Simulation summary

| Compound | Symmetry | Case | Method | Remark | Result |
|---|---|---|---|---|---|
| BaMnSi | Cmcm, orthorhombic | - | r²SCAN+rVV10 | - | monolayer work function 2.21 eV; layer height h from lowest to highest nucleus 5.50 Å; centre-to-centre layer separation in the crystal 9.84 Å; closest atomic contact between neighboring layers 4.82 Å |
| Pd3S | Cmcm, orthorhombic | neutral vacancy on the Pd sublattice, site 8g at 0.19 0.35 0.25, Pd-rich | r²SCAN | - | ΔEf 0.54 eV |
| Mg3ZnO4 | Pmmm | N on O's site, site 2s at 0.5 0 0.24 | r²SCAN with HSE06 band edges | - | N_unpaired (q = +1) 2; N_unpaired (q = 0) 1; N_unpaired (q = -1) 0.00 |
| ZnBeTe2 | Pmn2_1, orthorhombic | (100) surface, top layer ZnBeTe2, then ZnBeTe2 | r²SCAN+rVV10 | - | outward relaxation of surface Zn atoms relative to the slab center -0.40 Å; outward relaxation of surface Be atoms relative to the slab center -0.59 Å |
| Na2LiAlF6 | P21/c | (001) surface, ending in 2 F over LiAl, from the bulk band edges | HSE | - | electron affinity 0.28 eV |
| GaAs | - | B-Si pair (B_Ga–Si_As) | HSE | B_Ga–Si_As(-1) can rearrange into a lower defect | net magnetic moment of the defect with charge -1 0 μB |
| Sr2(CN2)Cl2 | C2/m, monoclinic | Cl-site O, in the growth that favours it most | r²SCAN with HSE06 band edges | - | formation energy E_f of the defect with charge +1 for a Fermi level at the top of the valence band 2.66 eV; formation energy E_f of the defect with charge 0 for a Fermi level at the top of the valence band 3.07 eV; formation energy E_f of the defect with charge -1 for a Fermi level at the top of the valence band 4.33 eV |
| SnTa2O6 | C2/c | - | r²SCAN | - | theoretical energy gap 2.45 eV |
| zircon-type YAsO4 | I4_1/amd, tetragonal | (110) surface, top layer 2 O, then YAs | r²SCAN | - | theoretical band gap at the surface 4.43 eV |
| Cs3OF | P2_1/m, monoclinic | - | r²SCAN+rVV10 | - | enthalpy of formation -1.85 eV/atom |
| V2O3(SeO3)2 | P2_1/c, monoclinic | - | HSE | - | theoretical single-layer band gap 3.45 eV |
| Ba2MgSeO6 | Fm-3m, cubic | (100) surface, top layer O, then 2 Ba, from the bulk band edges | HSE | - | ionization potential (IP) 4.44 eV |
| BaAg2GaSn | Imm2, orthorhombic | (001) surface, top layer half a layer of Ag, then Sn | r²SCAN | - | WF 4.42 eV |
| Ta1.5Nb1.5B2 | P4/mbm, tetragonal | random substitutional alloy | r²SCAN | - | enthalpy of mixing -0.1 meV per atom; interaction parameter of mixing Ω_mix -0.001 eV per shared site; theoretical density 11.37 g cm⁻³; volume in excess of the Vegard's law prediction 0.0 % |
| BaNd2Mn2O7 | I4/mmm | - | r²SCAN+U | - | enthalpy of formation -2.98 eV/atom |
| LaAuGe | P6_3mc, hexagonal | (10-10) surface, top layer half a layer of La, then AuGe | r²SCAN | - | surface formation energy 1.32 J m⁻² |
| CrICl2 | C2/m, monoclinic | - | r²SCAN+U+rVV10 | - | magnitude of the spin contribution to the chromium magnetic moment in the presence of SOC 2.83 μB |
| RbH2PO3 | P2_1/c, monoclinic | Rb-site Tb, site 4e at 0.05 0.02 0.23, in equilibrium with the phases into which the crystal would decompose | r²SCAN with HSE06 band edges | further charges may be stable | formation energy E_f of the defect with charge +2 for a Fermi level at the top of the valence band -5.50 eV; formation energy E_f of the defect with charge +1 for a Fermi level at the top of the valence band 0.35 eV; formation energy E_f of the defect with charge 0 for a Fermi level at the top of the valence band 4.38 eV |
| Ge0.5Sn0.5 | Fd-3m | random alloy | r²SCAN | - | ⟨dNN(Ge–Ge)⟩ 2.51 Å; avg. NN spacing (Ge–Sn) 2.66 Å; ⟨dNN(Sn–Sn)⟩ 2.80 Å |
| SiC | - | Ca migration by the interstitial mechanism, 4H, charge +2 | RPA+ on HSE06's orbitals | this method missed its lab check | migration barrier in the (0 0 1) plane 2.85 eV |
| Li8NbO6 | P-1, triclinic | - | r²SCAN | - | theoretical energy gap 0.70 eV |
| CaGe2P2 | R-3m, rhombohedral | - | r²SCAN+rVV10 | - | enthalpy of formation -0.50 eV/atom |
| La2MgGeO6 | R-3 | Mg migration by the interstitial mechanism, charge: 2, path: the easiest | HSE06 on a learned potential's paths | - | activation energy for migration 0.30 eV |
| Ca2V2O7 | C2/m, monoclinic | (110) surface, top layer 2 O, then Ca | r²SCAN | - | surface formation energy 0.63 J m⁻² |
| CaLa2C | P-3m1, trigonal | (10-11) surface, top layer half a layer of Ca, then La | r²SCAN | - | outward relaxation of surface Ca atoms relative to the slab center -0.07 Å |
| Zr2Co3Ir | R-3m, rhombohedral | (10-11) surface, top layer half a layer of Co, then Zr | r²SCAN | - | Co magnetic moment (topmost sites, within atomic spheres) 1.90 μB |
| V3Cr2Ga | P4/mmm, tetragonal | (001) surface, top layer Ga, then V | r²SCAN | - | WF 4.02 eV |
| GaBi | P4/nmm, tetragonal | - | r²SCAN+rVV10 | - | enthalpy of formation 0.13 eV/atom |
| Zn2V0.5P1.5O7 | C2/m, monoclinic | random substitutional alloy | r²SCAN | The cell didn't keep the structure that is given, since its atoms lie 0.31 Å (rms) from their sites, so its values are those of a distorted form | enthalpy of formation -2.20 eV/atom |
| β-Ga2O3 | C2/m | Cl on O's site next to N on O's site | r²SCAN | Cl_O–N_O(+4) may not be converged | metastable (4+/3+) thermodynamic transition level above the valence band edge 0.19 eV |
| BaNi2Ga | R-3m | (10-11) surface, ending in Ga over Ni and, on the other side, ending in Ni over Ba | r²SCAN | - | average surface energy of the two slab faces 1.15 J m⁻²; isotropic part of the mean tensile surface stress 0.2 N/m |
| Be2Si2As3P | C2, monoclinic | vacancy on the Si sublattice | r²SCAN with HSE06 band edges | further charges may be stable | ZPL of the conduction-band-to-defect transition (initial charge state +1) 0.98 eV; reorganisation energy λ for electron capture by a centre of charge +1 0.31 eV; mean phonon energy ħω for electron capture at q = +1 33 meV; lower limit on the Huang–Rhys factor for electron capture by a center of charge +1 9.4; classical barrier for nonradiative electron capture in the +1 charge state 0.37 eV; photoluminescence peak energy for radiative recombination of a conduction-band electron with the defect in charge state +1 0.68 eV |